Simulation summary

[r²SCAN] amorphous InGaZnO4 of low density (5.53 g/cm³), Zn atom (bonded to 4 O; 2.53 Å from the defect) at interstitial H (charge -1; as a hydroxyl; nearest metals Ga at 2.4 Å, Ga at 2.5 Å, Zn at 2.5 Å, Zn at 2.7 Å and In at 2.9 Å) (remark: such values missed their lab check; a learned potential made the glass; metals trap two of the electrons, and in HSE06 such forms are almost never as stable as charge +1; includes a lasting rearrangement of the glass): C_Q(⁶⁷Zn) = 17.3 MHz, quadrupole asymmetry parameter η = 0.67
[RPBE//rev-vdW-DF2] the reaction Ru(cyclo[CH2CHCHCHCHCH])(C6H6)* → Ru(C6H6)* + cyclo[CH2CHCHCHCHCH]* on Ru(10-11) (remark: this method puts whole depositions too far uphill): reaction energy with each species adsorbed separately = -0.01 eV
[GGA-PBEsol] orthorhombic V2C, relaxed using the r2SCAN functional, a the shortest axis and b the longest: ballistic conductance per unit area across the (111) plane = 0.416 ×10¹⁵ S/m²
[PBE0-D3(BJ) on r2SCAN+rVV10 geometries] glassy phosphosilicate network of composition Si32P4O74 with 0.125 P atoms per Si, reaction P-O + H2 → P-H + H-O of one molecule with one P-O bond, single site chosen for a low-energy product: bond length 1.58 Å, P under attack bound to 4 O, departing O bound to 1 P and 1 Si with a bond angle of 147° (remark: not checked against measurements; the glass is a bond-switching model): energy of the molecular precursor state relative to the gas-phase molecule plus the empty glass = -0.06 eV
[scalar-relativistic Hartree-Fock] isolated system of one neutral magnesium atom and one neutral platinum atom, lowest-energy electronic solution found, classical scattering integral over the repulsive part of the pair potential, energy as ECM (remark: not checked against measurements): σm at 100 eV = 3.84 Å², σm at 300 eV = 2.34 Å², σm at 1000 eV = 1.21 Å², σm at 3000 eV = 0.608 Å²
[ωB97M-V//r2SCAN+rVV10] HexSH adsorbed on hydroxylated monoclinic HfO2(-111), with 2.3 terminal OH and 2.3 bridging OH per nm², 0.76 intact molecules per nm² (remark: not checked against measurements): binding energy to the surface (negative if bound) = -1.48 eV
[PBEsol ΔSCF on r2SCAN+rVV10 geometries] hydrogen-passivated Si(100)-2×1 surface with a single H on every dimer atom, surface Si atom (bonded to 3 Si, and to N of the adsorbate; level with the adsorbate-free surface's top heavy atom) beside the adsorbed product of the step Si-H* + HfCp(NMe2)3 → Si-NMe2* + HfH(C5H5)(NMe2)2, adsorbate coverage of 0.85 per nm² (remark: the product may have lower forms): Si 2p3/2 core-level binding energy (CLBE, from the surface's pre-adsorption vacuum level, aligned to one measured peak) = 104.47 eV, silicon 2p3/2 core-electron binding energy shift (ΔCEBE) from the same level in the substrate = 0.48 eV
[r2SCAN+rVV10] methylated a-SiO2 representing SiOCH, with surface densities of 2.8 nm⁻² for Si-CH3 and 1.4 nm⁻² for OH, RuO4 adsorbed on a full inhibitor layer of (dimethylamino)dimethyl(octyl)silane (bound by SiMe2(nOct)(NMe2) + H* → SiC10H23* + C2H7N; 0.7 per nm²), simulation cell cross-section 1.45 nm² (remark: not checked against measurements; one patch of a glass that a learned potential made; the slab may have a lower form): energy change on adsorption of the intact molecule (negative if bound) = -0.44 eV
[HSE06 on r2SCAN geometries] amorphous In-Ga-Zn oxide (In:Ga:Zn = 5:1:6), O atom (bonded to 3 In; 2.36 Å from the defect) at interstitial H (charge -1; as a hydroxyl; nearest metals Zn at 2.4 Å, In at 2.6 Å, In at 2.8 Å, In at 2.9 Å and In at 3.1 Å) (remark: such values missed their lab check; a learned potential made the glass; metals trap two of the electrons, and in HSE06 such forms are almost never as stable as charge +1; includes a lasting rearrangement of the glass): ¹⁷O quadrupolar coupling constant C_Q = 3.03 MHz
[ωB97M-V/C-PCM//B3LYP-D4] the aqueous cleavage of the Si-O bond of Si(OH)F2-OSiH3 (a cluster model of SiO2) by F⁻, 1 further explicit water, etchant at 1 mol/L, associative path (remark: this method missed its lab check; the change with temperature is unreliable; with so few waters the separated reactants lie too high, so the etchant seems too reactive): log10 of the pseudo-first-order Eyring rate constant per bond in s⁻¹ at 80 °C and 1 mol/L etchant = 1.1
[HSE06] an O vacancy holding two H in amorphous In-Ga-Zn oxide (In:Ga:Zn = 3:1:2), mean over sites (remark: a learned potential made the glass; not checked against measurements; in r2SCAN it would probably ionise first at some sites; a larger cell would probably lower r2SCAN's barrier at most sites): lowest single-step barrier for H2 formation from two metal-bound H atoms in charge state 0 = 1.14 eV
[optB88-vdW//r2SCAN+rVV10] disordered RuO2 layer on Ru(0001), with 3.8 OH per nm² (a model of ruthenium's native oxide), reaction [C6H6N]* + HfCl4 → Cl* + [C6H6N]HfCl3 at a full inhibitor layer of aniline (bound by aniline + OH* → C6H6N* + H2O; 3.8 per nm²), 1.57 nm² cell (remark: not checked against measurements; from a constrained structure, not a true saddle; its electronic state is in doubt; one patch of a glass that a learned potential made; the products lie above the transition state): TS energy relative to separated reactants = 0.36 eV
[r2SCAN on HSE06 geometries] 3C-SiC (F-43m), vacancy of C next to a vacancy of Si, 3C polytype, charge 0, spin 1, about C3v symmetry, nucleus: Si with 4 C at 1.83 to 1.91 Å, 1.83 Å from the atom with the most spin, mean of 3 alike (remark: the isotropic part lacks core polarization): isotropic hyperfine interaction with the ²⁹Si nucleus = 12.1 MHz, ²⁹Si anisotropic hyperfine parameter b (with A∥ = a + 2b) = 0.13 MHz
[ωB97M-V/SMD//B3LYP-D4] first transition state in the aqueous cleavage of the Si-O bond of SiF2-O in the ring SiF2O(SiH2O)2 (a cluster model of strained SiO2) by HF with H3O⁺, 3 further explicit waters, etchant at 1 mol/L, its parts already together, associative path; at this point: Si-F forms and H transfer: WBI(Si–O_leaving) = 0.70, net atomic charge of the silicon centre from intrinsic atomic orbitals = 2.02 e, intrinsic atomic orbital (IAO) charge of the departing oxygen = -1.00 e, Wiberg index for the partially formed Si-F bond = 0.19
[r2SCAN+rVV10 on rescaled rev-vdW-DF2 geometries] substitutional I at the Mo site 2.3 Å below the Mo/Si-terminated (110) surface of tetragonal MoSi2, off-site relaxation of I (remark: the same calculation in rev-vdW-DF2 missed its lab check on pure metals; a host atom moved far off its site; metastable, as a structure with a displaced host atom lies over 1 eV lower): substitution energy ΔE_sub (I source: HI gas minus 0.5 H2, Mo sink: solid Mo) = 6.50 eV, impurity segregation energy, E(this site) − E(same site type 4.6 Å deep) = -2.36 eV
[PBE0-D3(BJ)//ωB97X-D3(BJ)] gas-phase ion-pair process e⁻ + SiH2(CF3) → SiH2⁺ + CF3⁻ + e⁻ (remark: not checked against measurements): Eth (thermochemical, 0 K) = 10.12 eV
[r²SCAN] amorphous In-Ga-Zn oxide (In:Ga:Zn = 1:3:6), O atom (bonded to 3 Zn; 2.79 Å from the defect) at an O vacancy holding one H (charge +1; as H on metal; the missing O was bonded to 1 Ga and 3 Zn; nearest metals Ga at 1.7 Å, Zn at 2.1 Å, Zn at 2.4 Å, Zn at 2.8 Å and Zn at 3.3 Å) (remark: not checked against measurements; a learned potential made the glass; without the cell's charged background, about 0.2 eV higher per unit of positive charge; with the core hole its sign may differ): initial-state O 1s binding energy relative to the average for oxygen in the defect-free film = -0.36 eV, O 1s binding energy shift in the initial-state approximation, relative to the same atom without the defect = -0.04 eV
[GGA-PBEsol] single Cu adatom on monolayer MoS2 under 3% of biaxial tension (remark: the same calculation in r2SCAN+rVV10 missed its lab check on metal adatoms): E_ads (vs. isolated atom, negative = bound) = -1.935 eV
[rev-vdW-DF2] the reaction Mo(CH2CHCHCH2)(CH2CHCHCH)* → Mo(CH2CHCHCH2)* + CH2CHCHCH* on Mo(110): Mo–C distance in the transition state, breaking bond = 3.31 Å, imaginary frequency of the transition state (magnitude, rigid slab) = 71 cm-1, q_ads(TS), net Bader charge = -2.54 e, change in forward activation energy on including zero-point energy = -0.05 eV
[PBE0-D3(BJ) on r2SCAN+rVV10 geometries] amorphous SiBCN with 8% H (modelled as Si28B24N54C8H10), reaction Si-N + H2O → Si-OH + H-N of one molecule with one Si-N bond, mean over 3 typical bonds (remark: barely checked against measurements; the glass is a bond-switching model; this glass's gap and easiest reactions may be those of defects; probably about 0.2 eV too low, to judge by coupled cluster on molecules; many such bonds gave no path; at some sites the attacked bond doesn't fully break; at some sites it includes the molecule's move from another atom, where it may react more easily): activation energy Ea from the lowest-energy pre-reaction state at the bond = 1.61 eV
[rev-vdW-DF2] bare monoclinic ZrO2(-111), ordered monolayer of the alcohol C18H38O (R-OH → RO* + H*, R = octadecyl, H* on a surface anion), 4.51 molecules per nm², 2 per cell (remark: not checked against measurements; protons moved, so the layer isn't quite the equation's product): reaction energy per molecule relative to the uncoated surface and gas-phase molecules (negative = favorable) = -2.69 eV, energy change per unit area on reaction of the gas with the uncoated surface (negative if energy is released) = -12.1 eV/nm²
[r²SCAN] Si0.5Ge0.5(100)-(2×1), with one H on each dimer atom, then modified (added HCl: 1.6 per nm²), recoil ejection of SiH2 from the surface, kick along the outward normal to the group SiH2 as a whole, which has 1 Si-Si and 1 Si-Ge bonds to the surface and whose Si lies 1.87 Å below the highest atom, 1.22 nm² cell at 0 K (remark: on a coarse k-mesh that may miss the band edges): calculated VBM–CBM gap of the slab before the recoil kick = 1.73 eV
[ωB97X-D3(BJ)] gaseous RuH(PF3)⁻, triplet, anion of: hydrido(trifluorophosphine)ruthenium: Ru–H distance = 1.758 Å, Ru–P distance = 2.096 Å, angle subtended at Ru by H and P = 180 degrees
[ωB97X-D3(BJ)] gaseous Ru(CH3)Cp: dipole moment = 1.45 D
[r2SCAN+rVV10//rev-vdW-DF2] iodine transfer from adsorbed TiI4 to the Si-terminated TiSi(210) surface (b < c < a setting) to form adsorbed TiI3 (remark: this method puts whole depositions too far uphill): reaction energy with each species adsorbed separately = -0.25 eV
[LDA] polar o-ZrO2 with 6.25% of the cations replaced by Al and 1.56% of the O sites left vacant as compensation, film orientation (001), -1% biaxial strain, single quasi-random Zr30Al2O63 supercell, lowest unconstrained path located for switching 32 formula units (remark: not checked against measurements): ferroelectric switching barrier = 41.1 meV per formula unit
[transition-state theory with Eckart tunneling on CCSD(T)//ωB97X-D3(BJ)] protolytic elimination of HCl from ScCl3 + N2H4 to form Sc(NH2NH)Cl2 in the gas phase (remark: the same calculation in ωB97M-V missed its lab check on rates; overstated, as the saddle lies below the reactants; the pair may be trapped as a complex; its basis overbinds saddles with such heavy atoms, so the barrier is probably too low): common logarithm of the high-pressure limiting rate coefficient in cm³ molecule⁻¹ s⁻¹ at 100 °C = -12.0, common logarithm of the high-pressure limiting rate coefficient in cm³ molecule⁻¹ s⁻¹ at 200 °C = -11.7, common logarithm of the high-pressure limiting rate coefficient in cm³ molecule⁻¹ s⁻¹ at 300 °C = -11.8, common logarithm of the high-pressure limiting rate coefficient in cm³ molecule⁻¹ s⁻¹ at 400 °C = -11.9
[transition-state theory on HSE06-D3(BJ)//r2SCAN+rVV10] a-Si3N4 slab terminated by NH2 (4.3 nm⁻²) and NH (4.3 nm⁻²), H2O adsorbed on a full inhibitor layer of CF3COOH (bound by CF3COOH + NH2* → C2O2F3* + NH3; 3.4 per nm²), supercell area 1.16 nm², p_gas = 10 Pa (remark: r2SCAN+rVV10 missed its lab check on layers' densities and losses; one patch of a glass that a learned potential made; the slab has a lower form): log10(θ) at adsorption-desorption equilibrium for the intact molecule, 250 °C, reactions ignored = -6.0
[HISS] a-InGaZnO (In:Ga:Zn = 2:3:1) with one O atom replaced by N, O site originally coordinated by Ga (1.98 Å) and three In (2.14, 2.20 and 2.28 Å) (remark: a learned potential made the glass; not checked against measurements, and a related check on crystals missed; a single hole may be bound too weakly; one site in one model): effective correlation energy U = -1.20 eV
[ωB97M-V//ωB97X-D3(BJ)] gas-phase fragmentation of the RhCl(OH)⁻ anion to Cl⁻ and neutral Rh(OH) (remark: not checked against measurements): 0 K dissociation energy = 2.47 eV
[transition-state theory on PBE0-D3(BJ)] gas-phase reaction Nb(OEt)5 + HF → NbF(OEt)4 + EtOH (remark: not checked against measurements; the reactants first form a complex; a lower saddle may have been missed; the barrier from the reactants' complex may be much higher): log10(k′/s⁻¹), with k′ the pseudo-first-order rate constant at 100 Pa co-reactant and 200 °C = 5.5, log10(k′/s⁻¹), with k′ the pseudo-first-order rate constant at 100 Pa co-reactant and 300 °C = 4.9, log10(k′/s⁻¹), with k′ the pseudo-first-order rate constant at 100 Pa co-reactant and 400 °C = 4.5
[ωB97X-D3(BJ)] gaseous Sn(allyl)Cl3⁺, doublet, rearranged, cation of: (allyl)trichlorotin: distance between the closest pair of tin and carbon atoms = 2.308 Å, distance between the closest pair of tin and chlorine atoms = 2.251 Å